{"formula": "Hf4TiSnSi2O16", "sg": "#115", "xc": "DFT-LDA", "remark": "doubtful", "hole mass (harmonic mean over directions) [m_e]": 7.468}
{"formula": "Sc5Al3N8", "sg": "#35", "xc": "DFT (PBEsol)", "hole mass (harmonic mean over directions) [m_e]": 0.407}
{"formula": "ScBr2Cl", "sg": "Pm", "xc": "DFT (PBEsol)", "remark": "doubtful", "hole mass (harmonic mean over directions) [m_e]": 0.659}
{"formula": "Cu4SO", "sg": "#215", "xc": "DFT (PBE)", "hole mass (harmonic mean over directions) [m_e]": 0.440, "shear modulus (Hill average) [GPa]": 4.33, "Young's modulus (Hill average) [GPa]": 12.76, "elastic constant C11 [GPa]": 93.53, "elastic constant C12 [GPa]": 81.64, "elastic constant C44 [GPa]": 3.49}